Simulation summary

Within LAK ΔSCF on r²SCAN geometries, an O atom (neighbours Zn at 1.95 Å (which has 4 O), In at 2.16 Å (5 O), In at 2.17 Å (6 O), In at 2.47 Å (5 O)) in amorphous ternary oxide containing indium and zinc in a mole ratio of 5 to 1 (pristine structure from quench run 5) (remark: not checked against measurements; a learned potential made the glass) is found to have a core-level O 1s binding-energy shift (relative to its element's mean in the defect-free film) of 0.32 eV. the reaction Ti(CH3)2Cp2(g) + 11 AlH3(N(CH3)3)(g) → Al3Ti(s) + AlCp(g) + 7 AlH2(CH3)(g) + 11 N(CH3)3(g) + 9/2 H2(g) was studied in optB88-vdW//rev-vdW-DF2 (remark: this method missed its lab check, putting depositions too far uphill), where its electronic reaction energy equals 6.04 eV, its reaction free energy with each gas at 1 bar (200 °C) equals -2.92 eV, its reaction free energy with each gas at 1 bar (300 °C) equals -4.72 eV and its reaction free energy with each gas at 1 bar (400 °C) equals -6.50 eV. A surface Ir atom (bonded to 9 Ir, and to O of the adsorbate; 0.1 Å above the adsorbate-free surface's top heavy atom; one of 3 alike) beside intact adsorbed Ti(OiPr)4 on bare Ir(111) (coverage 0.63 per nm²) was studied in PBEsol ΔSCF on r²SCAN+rVV10 geometries (remark: its lab check passed, but had no case like this), where its core-level Ir 4f7/2 binding energy (from the Fermi level, calibrated to one measured line) equals 60.64 eV and its core-level Ir 4f7/2 binding-energy shift (relative to the substrate's own line) equals -0.17 eV. An In atom (bonded to 5 O; 3.43 Å from the defect) at an O vacancy holding one H (charge +1; as H on metal; the missing O was bonded to 3 In; nearest metals In at 2.0 Å, In at 2.3 Å, In at 3.4 Å, In at 3.6 Å and In at 3.8 Å) in amorphous In-Zn oxide (In:Zn = 2:1) was studied in HSE06 on r²SCAN geometries (remark: such values missed their lab check, which had only other elements; a learned potential made the glass), where its quadrupole coupling C_Q of ¹¹⁵In equals 126 MHz.